1. BiZn2Sr2AsF2 (Imma): DFT-PBEsol (remark: doubtful: the cell and its end members may not have kept one structure) ΔE_mix vs. P4/nmm SrZnBiF and P4/nmm SrZnAsF 17.74 meV/atom